We ran r²SCAN on Zn3Au4AgCa2 in P-4m2, No. 115 and found that its width of the hyperbolic region is 0.00 eV and its average imaginary part of the interband relative permittivity (800–2500 nm) is 46.

We ran r²SCAN on ordered In0.5Ga4.5Sn in P4/mmm, No. 123 and found that its width of the hyperbolic region is 0.00 eV and its average imaginary part of the interband relative permittivity (800–2500 nm) is 101.

We ran r²SCAN on GaSc8S4 in I4/m, No. 87 and found that its width of the hyperbolic region is 0.00 eV and its average imaginary part of the interband relative permittivity (800–2500 nm) is 34.

We ran r²SCAN on Zr2PdZn2 in P4/mbm and found that its width of the hyperbolic region is 0.00 eV and its average imaginary part of the interband relative permittivity (800–2500 nm) is 35.

When Y8C3NS4 in R-3m, No. 166 is calculated with r²SCAN, the width of the hyperbolic region is 0.00 eV and the average imaginary part of the interband relative permittivity (800–2500 nm) is 0.45.

We ran r²SCAN on ordered YNi2Ge0.5Si1.5 in P-4m2, No. 115 and found that its width of the hyperbolic region is 0.00 eV and its average imaginary part of the interband relative permittivity (800–2500 nm) is 28.

When Nb4Ta3 in I4/mmm, No. 139 is calculated with r²SCAN, the width of the hyperbolic region is 0.00 eV and the average imaginary part of the interband relative permittivity (800–2500 nm) is 8.0.

We ran r²SCAN on Sr2Zn3In4Al in P-4m2 and found that its width of the hyperbolic region is 0.00 eV and its average imaginary part of the interband relative permittivity (800–2500 nm) is 19.

We ran r²SCAN on BaPd2In2 in P4/nmm and found that its width of the hyperbolic region is 0.00 eV and its average imaginary part of the interband relative permittivity (800–2500 nm) is 37.

We ran r²SCAN on Ga3Zn4RhLa2 in P-4m2, No. 115 and found that its width of the hyperbolic region is 0.00 eV and its average imaginary part of the interband relative permittivity (800–2500 nm) is 41.

When Ni2PtGe in Cmcm is calculated with r²SCAN, the width of the hyperbolic region is 0.00 eV and the average imaginary part of the interband relative permittivity (800–2500 nm) is 37.

When AlMg in Cmcm, No. 63 is calculated with r²SCAN, the width of the hyperbolic region is 0.00 eV and the average imaginary part of the interband relative permittivity (800–2500 nm) is 55.

When Sn4Rh5Ba2 in Fmmm, No. 69 is calculated with r²SCAN, the width of the hyperbolic region is 0.00 eV and the average imaginary part of the interband relative permittivity (800–2500 nm) is 33.

When Cu2RhMg6 in P-3m1, No. 164 is calculated with r²SCAN, the width of the hyperbolic region is 0.00 eV and the average imaginary part of the interband relative permittivity (800–2500 nm) is 32.

When BiGaAg2 in R-3m, No. 166 is calculated with r²SCAN, the width of the hyperbolic region is 0.00 eV and the average imaginary part of the interband relative permittivity (800–2500 nm) is 41.

We ran r²SCAN on Ga5Sc4La in P4/mmm, No. 123 and found that its width of the hyperbolic region is 0.05 eV and its average imaginary part of the interband relative permittivity (800–2500 nm) is 42.

We ran r²SCAN on Sr2Pd4GeBi3 in P-4m2, No. 115 and found that its width of the hyperbolic region is 0.00 eV and its average imaginary part of the interband relative permittivity (800–2500 nm) is 33.

When AgPtScY in P4mm, No. 99 is calculated with r²SCAN, the width of the hyperbolic region is 0.00 eV and the average imaginary part of the interband relative permittivity (800–2500 nm) is 18.

We ran r²SCAN on HfMg4Sc5 in P4/mmm, No. 123 and found that its width of the hyperbolic region is 0.00 eV and its average imaginary part of the interband relative permittivity (800–2500 nm) is 35.

When Ga4Ag2Mg in Imm2, No. 44 is calculated with r²SCAN, the width of the hyperbolic region is 0.00 eV and the average imaginary part of the interband relative permittivity (800–2500 nm) is 44.

We ran r²SCAN on Zn11AgSc in C2/m, No. 12 and found that its width of the hyperbolic region is 0.00 eV and its average imaginary part of the interband relative permittivity (800–2500 nm) is 43.

When In4Ag6Sr in P-6, No. 174 is calculated with r²SCAN, the width of the hyperbolic region is 0.00 eV and the average imaginary part of the interband relative permittivity (800–2500 nm) is 48.

We ran r²SCAN on Ga3Ni4Sc2 in Cmce, No. 64 and found that its width of the hyperbolic region is 0.00 eV and its average imaginary part of the interband relative permittivity (800–2500 nm) is 42.

When BiInZr in P4/nmm, No. 129 is calculated with r2SCAN+rVV10, the width of the hyperbolic region is 0.00 eV and the average imaginary part of the interband relative permittivity (800–2500 nm) is 32.

We ran r²SCAN on ZnPd3Sc2 in P-3m1, No. 164 and found that its width of the hyperbolic region is 0.00 eV and its average imaginary part of the interband relative permittivity (800–2500 nm) is 29.

When Ba3Au4Zn2 in C2/m is calculated with r²SCAN, the width of the hyperbolic region is 0.00 eV and the average imaginary part of the interband relative permittivity (800–2500 nm) is 21.

We ran r²SCAN on Cu2LaNaP2 in P-3m1, No. 164 and found that its width of the hyperbolic region is 0.10 eV and its average imaginary part of the interband relative permittivity (800–2500 nm) is 3.6.

We ran r²SCAN on AuPd2Mg3La3 in P-62m, No. 189 and found that its width of the hyperbolic region is 0.00 eV and its average imaginary part of the interband relative permittivity (800–2500 nm) is 39.

We ran r²SCAN on ZnAuRhNb in P4mm, No. 99 and found that its width of the hyperbolic region is 0.00 eV and its average imaginary part of the interband relative permittivity (800–2500 nm) is 44.

We ran r²SCAN on Zn5Ba2Si in Cmcm, No. 63 and found that its width of the hyperbolic region is 0.00 eV and its average imaginary part of the interband relative permittivity (800–2500 nm) is 38.

We ran r²SCAN on Ga3Cu2Y2 in C2/m, No. 12 and found that its width of the hyperbolic region is 0.00 eV and its average imaginary part of the interband relative permittivity (800–2500 nm) is 39.

We ran r²SCAN on ordered Hf0.5Ti2.5N2 in C2/m, No. 12 and found that its width of the hyperbolic region is 0.00 eV and its average imaginary part of the interband relative permittivity (800–2500 nm) is 35.